* Fe₇Co₅PdNi (space group P4mm): N12 magnetic moment per atom 1.97 μ_B/atom
* CrCu₃ (space group Pmmn), +2% biaxial strain parallel to (001), zero out-of-plane strain: PBEsol magnetic moment per atom 0.00 μ_B/atom
* AuNiF6 (space group P3): HISS magnetic moment per atom 0.21 μ_B/atom
* Zr₂OsCo (space group R3̄m), +3% biaxial strain parallel to (110), zero out-of-plane strain: PBEsol (remark: not the ground state) magnetic moment per atom 0.00 μ_B/atom
* CoSnF₆ (space group I4/m), antiferromagnetic order between adjacent (110) planes: HISS magnetic moment per atom 0.00 μ_B/atom
* SmB₅C (space group P4mm): HSE06 magnetic moment per atom 0.85 μ_B/atom
* Co2B (space group I4/mcm), spins ferromagnetic: AM05 magnetic moment per atom 0.66 μ_B/atom [observed: Co2B (I4/mcm): saturation moment per atom = 0.507 μB (printed per 3d atom)]
* CsCrTe₂ (space group R3m), P = 0.5 GPa: SCAN magnetic moment per atom 0.75 μ_B/atom